Simulation summary

We ran B2GP-PLYP-D3(BJ)//ωB97X-D3(BJ) on gaseous MoCl(PMe3)2⁻ (triplet, anion of: chlorobis(trimethylphosphine)molybdenum) (remark: the singlet is spin-contaminated, so the true gap is probably about twice this) and found that its electronic energy of the singlet relative to the triplet is 0.19 eV.
We ran PBE0-D3(BJ)//ωB97X-D3(BJ) on gaseous MoCl3Br (name: bromotrichloromolybdenum) (remark: the singlet is spin-contaminated, so the true gap is probably about twice this) and found that its electronic energy of the singlet relative to the triplet is 0.35 eV.
When gaseous NiOBr⁻ (triplet, anion of: bromooxonickel) is calculated with ωB97M-V//ωB97X-D3(BJ) (remark: the singlet is spin-contaminated, so the true gap is probably about twice this), the electronic energy of the singlet relative to the triplet is 0.51 eV.
When gaseous MoOCl(OEt) (name: chloro(ethoxo)oxomolybdenum) is calculated with PBE0-D3(BJ)//ωB97X-D3(BJ) (remark: the singlet is spin-contaminated, so the true gap may differ much), the electronic energy of the singlet relative to the triplet is 0.23 eV.
When gaseous RuMe(CO)⁻ (triplet, anion of: carbonyl(methyl)ruthenium) is calculated with ωB97M-V//ωB97X-D3(BJ) (remark: a ground state's spin is unsure), the electronic energy of the singlet relative to the triplet is 0.26 eV.
When gaseous TiCpBr2⁻ (triplet, anion of: dibromo(cyclopentadienyl)titanium) is calculated with ωB97M-V//ωB97X-D3(BJ) (remark: the singlet is spin-contaminated, so the true gap is probably about twice this), the electronic energy of the singlet relative to the triplet is 0.32 eV.
We ran r2SCAN-D4//ωB97X-D3(BJ) on gaseous IrFCl2 (name: dichlorofluoroiridium) (remark: the singlet is spin-contaminated, so the true gap is probably about twice this) and found that its electronic energy of the singlet relative to the triplet is 0.28 eV.
When gaseous OsF6 (name: osmium hexafluoride) is calculated with B2GP-PLYP-D3(BJ)//ωB97X-D3(BJ) (remark: the singlet is spin-contaminated, so the true gap is probably about twice this), the electronic energy of the singlet relative to the triplet is 0.32 eV.
When gaseous MoCl4(NEt2)⁻ (triplet, anion of: tetrachloro(diethylamido)molybdenum) is calculated with PBE0-D3(BJ)//ωB97X-D3(BJ) (remark: the singlet is spin-contaminated, so the true gap is probably about twice this), the electronic energy of the singlet relative to the triplet is 0.38 eV.
When gaseous Zr(NMe2)⁻ (triplet, anion of: (dimethylamido)zirconium) is calculated with ωB97M-V//ωB97X-D3(BJ) (remark: the singlet is spin-contaminated, so the true gap is probably about twice this), the electronic energy of the singlet relative to the triplet is 0.25 eV.
When gaseous IrCp(PF3) (name: (cyclopentadienyl)(trifluorophosphine)iridium) is calculated with B2GP-PLYP-D3(BJ)//ωB97X-D3(BJ) (remark: the singlet is spin-contaminated, so the true gap may differ much; a ground state's spin is unsure), the electronic energy of the singlet relative to the triplet is 0.06 eV.
When gaseous WS (name: tungsten monosulfide) is calculated with B2GP-PLYP-D3(BJ)//ωB97X-D3(BJ) (remark: the singlet is spin-contaminated, so the true gap is probably about twice this; a ground state's spin is unsure; spin-contaminated), the electronic energy of the singlet relative to the triplet is 0.22 eV.
When gaseous PdOCl⁺ (triplet, cation of: chlorooxopalladium) is calculated with ωB97M-V//ωB97X-D3(BJ) (remark: the singlet is spin-contaminated, so the true gap may differ much; spin-contaminated), the electronic energy of the singlet relative to the triplet is 0.27 eV.
When gaseous In(OH2)⁻ (triplet, in loosely held pieces, anion of: aquaindium) is calculated with r2SCAN-D4//ωB97X-D3(BJ) (remark: the singlet is spin-contaminated, so the true gap is probably about twice this), the electronic energy of the singlet relative to the triplet is 0.09 eV.
When gaseous WSCl3⁻ (triplet, anion of: trichlorosulfidotungsten) is calculated with PBE0-D3(BJ)//ωB97X-D3(BJ) (remark: the singlet is spin-contaminated, so the true gap is probably about twice this), the electronic energy of the singlet relative to the triplet is 0.27 eV.
When gaseous MoCl4(OMe)⁻ (triplet, anion of: tetrachloro(methoxo)molybdenum) is calculated with B2GP-PLYP-D3(BJ)//ωB97X-D3(BJ) (remark: the singlet is spin-contaminated, so the true gap is probably about twice this), the electronic energy of the singlet relative to the triplet is 0.37 eV.
When gaseous RuMeCl2⁺ (triplet, cation of: dichloro(methyl)ruthenium) is calculated with r2SCAN-D4//ωB97X-D3(BJ) (remark: the singlet is spin-contaminated, so the true gap is probably about twice this; a ground state's spin is unsure), the electronic energy of the singlet relative to the triplet is 0.32 eV.
When gaseous Zr(OMe)⁺ (triplet, cation of: methoxozirconium) is calculated with B2GP-PLYP-D3(BJ)//ωB97X-D3(BJ) (remark: the singlet is spin-contaminated, so the true gap is probably about twice this), the electronic energy of the singlet relative to the triplet is 0.22 eV.
We ran PBE0-D3(BJ)//ωB97X-D3(BJ) on gaseous Ru(iPrCp)⁻ (triplet, anion of: (isopropylcyclopentadienyl)ruthenium) (remark: the singlet is spin-contaminated, so the true gap is probably about twice this; a ground state's spin is unsure) and found that its electronic energy of the singlet relative to the triplet is 0.23 eV.
We ran PBE0-D3(BJ)//ωB97X-D3(BJ) on gaseous ReI5 (name: rhenium pentaiodide) (remark: the singlet is spin-contaminated, so the true gap is probably about twice this) and found that its electronic energy of the singlet relative to the triplet is 0.28 eV.
We ran r2SCAN-D4//ωB97X-D3(BJ) on gaseous V(SiH3)Cl3⁺ (triplet, rearranged, cation of: trichloro(silyl)vanadium) (remark: the singlet is spin-contaminated, so the true gap is probably about twice this) and found that its electronic energy of the singlet relative to the triplet is 0.38 eV.
We ran PBE0-D3(BJ)//ωB97X-D3(BJ) on gaseous MoOCl(NEt2) (name: chloro(diethylamido)oxomolybdenum) (remark: the singlet is spin-contaminated, so the true gap may differ much; a ground state's spin is unsure) and found that its electronic energy of the singlet relative to the triplet is 0.15 eV.
We ran ωB97M-V//ωB97X-D3(BJ) on gaseous Mo(NtBu) (name: (tert-butylimido)molybdenum) (remark: the singlet is spin-contaminated, so the true gap is probably about twice this; a ground state's spin is unsure) and found that its electronic energy of the singlet relative to the triplet is 0.46 eV.
When gaseous CoMe(CO)2 (name: dicarbonyl(methyl)cobalt) is calculated with PBE0-D3(BJ)//ωB97X-D3(BJ) (remark: the singlet is spin-contaminated, so the true gap may differ much), the electronic energy of the singlet relative to the triplet is 0.44 eV.